Crystal & System & Theory & Remark & Energy of adsorption, negative when adsorption is favorable [eV] \\
\hline
AlMe3 adsorbed on α-quartz SiO2(0001) with 9.7 F per nm² & intact molecule, surface coverage 0.70 nm^-2 & RPA+rSE@PBEsol//r2SCAN+rVV10 & not checked against measurements; counts from the monomer, though the vapour can be largely dimers; at best metastable, as a reacted form is lower in r2SCAN+rVV10 & -0.39 \\